- Cd(H2PO3)2·H2O (P-1): r2SCAN+rVV10 conduction-band effective mass 1.50 mₑ
- BaYAlTe4 (P21/m, monoclinic): r2SCAN+rVV10 conduction-band effective mass 0.51 mₑ
- NaMg2AlS4 (I-42m): r²SCAN conduction-band effective mass 0.30 mₑ
- CsK3Tl2Cl6 (C2/m, monoclinic): r2SCAN+rVV10 conduction-band effective mass 1.10 mₑ
- NaNiAsO4 (R-3, rhombohedral): r2SCAN+U conduction-band effective mass 0.46 mₑ
- NiMn2Te2 (Ibam, orthorhombic): r2SCAN+rVV10 conduction-band effective mass 1.80 mₑ
- Na3Y3MoO8 (C2/m, monoclinic): r2SCAN+U conduction-band effective mass 3.60 mₑ
- RbK2Tb(PO4)2 (P-3m1, trigonal): r²SCAN conduction-band effective mass 0.49 mₑ